Calculated properties

Crystal	Case	Method	Remark	Maximum total ionisation cross section by electron impact [Å²]
gaseous GaCl2(SMe)	name: dichloro(methanethiolato)gallium	binary-encounter-Bethe (BEB) theory on G0W0 levels//ωB97X-D3(BJ)	this method missed its lab check	16.0
gaseous AlMe(NHMe)	name: methyl(methylamido)aluminium	binary-encounter-Bethe (BEB) theory on G0W0 levels//ωB97X-D3(BJ)	this method missed its lab check	12.6
gaseous Se(OEt)	name: ethoxoselenium	binary-encounter-Bethe (BEB) theory on G0W0 levels//ωB97X-D3(BJ)	this method missed its lab check	11.7
gaseous ZnH(OiPr)	name: hydrido(isopropoxo)zinc	binary-encounter-Bethe (BEB) theory on Hartree-Fock orbitals with an ωB97M-V threshold	this method missed its lab check	12.5